{"compound": "GeAsSe", "system": "point defect Ga_Ge (site 2 of 2) in a sheet, 1 of 8 replaced", "method": "HSE03", "calculated largest energy gap near the Fermi level [eV]": 2.266, "calculated ε(lowest unoccupied) − ε(highest occupied) [eV]": 0.166, "largest local spin magnetic moment μ_spin [μB]": 0.151}
{"compound": "tetragonal PbTiO3", "system": "point defect V_Pb^{×}, 30-atom simulation cell, +0.5% equibiaxial strain parallel to (001)", "method": "PBE", "calculated largest energy gap near the Fermi level [eV]": 2.090, "calculated ε(lowest unoccupied) − ε(highest occupied) [eV]": 0.000}
{"compound": "tetragonal SrBaH4", "space_group": "P4/mmm", "method": "HSE06", "calculated largest energy gap near the Fermi level [eV]": 1.600, "calculated ε(lowest unoccupied) − ε(highest occupied) [eV]": 1.600}
{"compound": "CsAlO2", "space_group": "Fd-3m", "system": "Ge substituting for Al, 1 in 8", "method": "LDA", "calculated largest energy gap near the Fermi level [eV]": 3.722, "calculated ε(lowest unoccupied) − ε(highest occupied) [eV]": 0.000}
{"compound": "hexagonal LiCNS", "space_group": "P6_3mc", "method": "PBEsol", "calculated largest energy gap near the Fermi level [eV]": 4.141, "calculated ε(lowest unoccupied) − ε(highest occupied) [eV]": 4.141}
{"compound": "zinc-blende InAs", "space_group": "F-43m", "system": "point defect Fe_In, 1 of 16 replaced", "experiment": "undoped InAs (zinc blende, F-43m): band gap 0.36 eV", "method": "PBEsol0", "calculated largest energy gap near the Fermi level [eV]": 0.997, "calculated ε(lowest unoccupied) − ε(highest occupied) [eV]": 0.997, "largest local spin magnetic moment μ_spin [μB]": 3.632}
{"compound": "trigonal Cd4SSe2Te", "space_group": "P3m1", "method": "HSE06", "calculated largest energy gap near the Fermi level [eV]": 0.948, "calculated ε(lowest unoccupied) − ε(highest occupied) [eV]": 0.948}
{"compound": "defect chalcopyrite CdGa2S4", "system": "point defect Sb_Cd, 1 of 5 replaced", "experiment": "undoped CdGa2S4 (defect chalcopyrite, I-4): band gap 3.44 eV (298 K)", "method": "HSE06@PBE", "calculated largest energy gap near the Fermi level [eV]": 1.244, "calculated ε(lowest unoccupied) − ε(highest occupied) [eV]": 0.924, "net μ_spin per cell [μB]": 1, "largest local spin magnetic moment μ_spin [μB]": 0.227}
{"compound": "monoclinic Ge3SiO8", "space_group": "C2", "method": "HSE06", "calculated largest energy gap near the Fermi level [eV]": 5.847, "calculated ε(lowest unoccupied) − ε(highest occupied) [eV]": 5.847}
{"compound": "B3 ZnO", "experiment": "band gap 3.27 eV (zinc blende)", "method": "PBE0@PBE", "calculated largest energy gap near the Fermi level [eV]": 3.086, "calculated ε(lowest unoccupied) − ε(highest occupied) [eV]": 3.086}
{"compound": "2H-AlP", "system": "point defect Si_P, 1 of 18 replaced", "experiment": "undoped AlP (F-43m): band gap 2.45 eV (300 K, indirect)", "method": "PBE+D3(BJ)", "calculated largest energy gap near the Fermi level [eV]": 1.671, "calculated ε(lowest unoccupied) − ε(highest occupied) [eV]": 0.000}
{"compound": "tetragonal HfZrO4", "space_group": "P-4m2", "system": "point defect V_Hf^{×}, 48-atom simulation cell, +2.4% equibiaxial strain parallel to (001)", "method": "LDA", "calculated largest energy gap near the Fermi level [eV]": 3.446, "calculated ε(lowest unoccupied) − ε(highest occupied) [eV]": 0.023}
{"compound": "tetragonal InGaAl2N4", "space_group": "P-42m", "method": "r2SCAN+D4", "calculated largest energy gap near the Fermi level [eV]": 2.375, "calculated ε(lowest unoccupied) − ε(highest occupied) [eV]": 2.375}
{"compound": "tetragonal Li2ClBr", "space_group": "P4/mmm", "system": "point defect Pb_Li (next to 2 Br and 4 Cl), 1 of 16 replaced", "method": "HSE06@PBE", "calculated largest energy gap near the Fermi level [eV]": 3.466, "calculated ε(lowest unoccupied) − ε(highest occupied) [eV]": 1.453, "net μ_spin per cell [μB]": 1, "largest local spin magnetic moment μ_spin [μB]": 0.207}
{"compound": "GaAs", "space_group": "P3m1", "experiment": "GaAs (phase not stated): band gap 1.42 eV (crystalline material)", "method": "TASK", "calculated largest energy gap near the Fermi level [eV]": 1.625, "calculated ε(lowest unoccupied) − ε(highest occupied) [eV]": 1.625}
{"compound": "hexagonal RbSn2AsBr2", "space_group": "P-6m2", "method": "PBEsol", "calculated largest energy gap near the Fermi level [eV]": 0.208}
{"compound": "monoclinic Mg2AlInP2O10", "space_group": "P2_1", "system": "point defect Li_i^{×}, 32 atoms/cell", "method": "AM05", "calculated largest energy gap near the Fermi level [eV]": 3.195, "calculated ε(lowest unoccupied) − ε(highest occupied) [eV]": 0.000}
{"compound": "KAuF4", "space_group": "I4/mcm", "system": "Cl substituting for F, 1 in 16", "method": "HSE06@PBE", "remark": "doubtful", "calculated largest energy gap near the Fermi level [eV]": 3.825}
{"compound": "Al5P2As2Sb", "space_group": "Imm2", "system": "neutral Sb interstitial, 30-atom cell", "method": "PBE0", "remark": "doubtful: a missing or small moment may come from starting with too little spin, or none", "calculated largest energy gap near the Fermi level [eV]": 0.306, "calculated ε(lowest unoccupied) − ε(highest occupied) [eV]": 0.000, "net μ_spin per cell [μB]": 0.000, "largest local spin magnetic moment μ_spin [μB]": 0.000}
{"compound": "T2-MgAl2C2", "space_group": "P-3m1", "system": "Pb substituting for Al, 1 in 12", "method": "PBE", "calculated largest energy gap near the Fermi level [eV]": 1.061, "calculated ε(lowest unoccupied) − ε(highest occupied) [eV]": 0.000}
{"compound": "Sn3GeSi2N8", "space_group": "Pm", "system": "neutral Si-on-Sn antisite (site 2 of 3), 28-atom cell", "method": "MS2", "calculated largest energy gap near the Fermi level [eV]": 1.686, "calculated ε(lowest unoccupied) − ε(highest occupied) [eV]": 1.686}
{"compound": "monoclinic LaYTa2O8", "space_group": "C2", "method": "PW91", "calculated largest energy gap near the Fermi level [eV]": 4.136, "calculated ε(lowest unoccupied) − ε(highest occupied) [eV]": 4.136}
{"compound": "tetragonal Al2BP3", "space_group": "I-4m2", "method": "PBE", "calculated largest energy gap near the Fermi level [eV]": 0.843, "calculated ε(lowest unoccupied) − ε(highest occupied) [eV]": 0.843}
{"compound": "trigonal MgCdSSe", "space_group": "P3m1", "system": "point defect V_Cd^{×}, 36 atoms/cell", "method": "LDA", "remark": "doubtful: the moment doesn't fit the electron count, so bands are partly filled on this k-mesh", "calculated largest energy gap near the Fermi level [eV]": 1.421, "calculated ε(lowest unoccupied) − ε(highest occupied) [eV]": 0.000}